First-principles data

| crystal | space group | case | method | remark | result |
|---|---|---|---|---|---|
| wurtzite GaN | P63mc | Mn on Ga's site next to Sc on Ga's site, charge +1, spin 3/2, about Cs symmetry, nucleus: Ga with 4 N at 1.93 to 2.01 Å, 3.2 Å from the atom with the most spin, mean of 2 alike | PBEsol on HSE06 geometries | - | quadrupole coupling eQVzz/h of ⁶⁹Ga 18.7 MHz; net spin on the atom (in its Voronoi cell) 0.009 electrons |
| Zr-substituted GaN (P63mc, Ga-site dopant fraction 6.25%, dopant concentration 2.7×10²¹ cm⁻³) | - | periodically doped with neutral impurities, r2SCAN cell parameters from before doping, excluding SOC | r2SCAN | not checked against measurements; dopant states pin the Fermi level, so the carrier count is an estimate | mean energy of the third-lowest majority-spin Zr d level in the conduction band (above the valence band edge) 4.66 eV; bottom of the third-lowest majority-spin Zr d level in the conduction band (above the valence band edge) 3.88 eV; top of the third-lowest majority-spin Zr d level in the conduction band (above the valence band edge) 5.54 eV; filling of the third-lowest majority-spin Zr d level in the conduction band 2 %; share on Zr of the third-lowest majority-spin Zr d level in the conduction band 48 % |
| aqueous ligand-exchange step [TeO(C2H4NO2)(OH)4]⁻ + C2H5NO2 = [TeO2(C2H4NO2)2(OH)]⁻ + 2 H2O | - | ligand, in any protonation state: glycinate | LC-ωPBE-D3(BJ)/SMD//B3LYP-D4 with no outer waters | not checked against measurements, and ωB97M-V/SMD's mean absolute error on binding constants is 9.3 log units | log10 of the equilibrium constant at 25 °C -7.1 |
| hydroxylated α-Al2O3(0001) surface with 5.1 nm⁻² terminal and 5.1 nm⁻² bridging OH | - | reaction O-H* + WF6 → O-WF5* + HF (first ligand exchange), simulation cell of area 1.37 nm² | RPBE//r²SCAN+rVV10 | r2SCAN+rVV10 missed its lab check on barriers; a lower path may exist | activation barrier (from the adsorbed state) 0.73 eV; transition-state energy (relative to the separated reactants) 0.96 eV; reverse barrier (from the adsorbed products) 1.29 eV; overall barrier (largest rise from any state to a later one, desorption included) 0.96 eV |
| amorphous indium-zinc oxide (1:1 In:Zn) | - | In atom (bonded to 5 O at 2.06 to 2.17 Å), defect-free quenched configuration #7 | HSE06 on r²SCAN geometries | such values missed their lab check, which had only other elements; a learned potential made the glass | quadrupole coupling C_Q of ¹¹⁵In -241 MHz |
| the gas-phase ligand exchange ReF6 + SiH2Cl2 → ReClF5 + SiH2ClF | - | - | PBE0-D3(BJ)//ωB97X-D3(BJ) | not checked against measurements; strong spin-orbit coupling is left out | reaction enthalpy at 298 K -35.1 kJ/mol |
| perovskite BaTiO3 with 1 K for Ba and 1 Nb for Ti per 8 formula units | - | one SQS realization, zero-stress geometry, s.g. Cm | DD-PBE0 on r²SCAN+rVV10 geometries | not checked against measurements | computed band gap 3.63 eV |
| an O vacancy near the interface of SiO2 on Si(001) (model 3) | - | 5.6 Å into the amorphous SiO2 from interface 1, at a site bonded to 2 Si | HISS | one site in one model; includes a wider rearrangement of the stack; not converged with the cell's size; the same calculation in HSE06 missed its lab check | effective correlation energy U (charge +1) -2.67 eV |
| S diffusion along the coincidence interface of Cu(111) with N-terminated TiN(111) | - | matched at 4:3 surface cells, rotated by 30°, TiN strained by -2.4% and -2.4% | PBEsol | the same calculation in r2SCAN missed its lab check; an idealized interface | energy of the substitutional S above the most stable state of S there 0.00 eV; energy of the pair of substitutional S and a vacancy on Cu sites above the most stable state of S there 0.07 eV |
| non-crystalline In–Ga–Zn oxide with [In]:[Ga]:[Zn] = 1:3:6 | - | O atom (bonded to 1 Ga and 2 Zn; to 1 In, 1 Ga and 2 Zn without the defect; 1.82 Å from the defect) at interstitial H (charge -1; as a hydroxyl; nearest metals Zn at 2.6 Å, Zn at 2.6 Å, Zn at 2.6 Å, Ga at 2.7 Å and Zn at 2.7 Å) | LAK on r²SCAN geometries | such values missed their lab check; a learned potential made the glass; metals trap two of the electrons, and in HSE06 such forms are almost never as stable as charge +1; includes a lasting rearrangement of the glass | quadrupole coupling C_Q of ¹⁷O 4.31 MHz |
| AlI3* → AlI2* + I* on the Al-terminated Al3Ti(110) surface with 3.6 N(CH3)2/nm² preadsorbed | - | A = 1.4 nm² | rev-vdW-DF2 | the barrier may be too high, as the path starts above the reactants' lowest state; the saddle has no imaginary mode on a rigid slab; the layer rearranges into a higher form than its reference, and a lower one may exist | Al-I distance in the transition state (breaking bond) 3.38 Å; net Bader charge on the adsorbate in the transition state -1.15 e; zero-point correction to the forward barrier 0.00 eV |
| the product complex of the gas-phase protolysis Ni(CH2CHCH2)2 + CH3CH2OH → Ni(CH2CHCH2)(CH3CH2O) + CH3CHCH2 | - | singlet | r²SCAN-D4//ωB97X-D3(BJ) | not checked against measurements | enthalpy at 298 K relative to the separated reactants -25.4 kJ/mol |
| amorphous Ga2O3 | - | O atom (bonded to 3 Ga at 1.84 to 2.00 Å) (the highest in coupling of 3 such), defect-free quenched configuration #6 | HSE06 on r²SCAN geometries | such values missed their lab check; a learned potential made the glass | quadrupole coupling C_Q of ¹⁷O 6.32 MHz |
| Ru | P63/mmc, No. 194 | ordered alloy with Sb on 1 of 16 Ru sites, modeled as electrically neutral Ru15Sb in a P-6m2 cell | r2SCAN | good to about 1 Å³ | volume change per Sb atom (from the pure host) 6.1 Å³ |
| antipolar o-phase (Pbca) of ZrO2 in which N replaces 3.12% of the host anions and charge-balancing vacancies take up 1.56% of the O sublattice | - | in its most stable orientation for a coherent match to the (001) plane of the polar polymorph under -2% biaxial strain, Zr32O61N2 supercell | PBEsol | not checked against measurements | shortest edge of the pseudocubic cell 4.953 Å; middle edge of the pseudocubic cell 5.146 Å; longest edge of the pseudocubic cell 5.259 Å |
| 4H-SiC | P63mc | C on Si's site next to Cl on C's site, on the hexagonal site of C and the quasi-cubic site of Si, net spin 0 μB at charge +1 and 1 μB at charge 0 | DD-r²SCAN | such values missed their lab check | emission width at 0 K (hole capture at charge 0) 0.49 eV |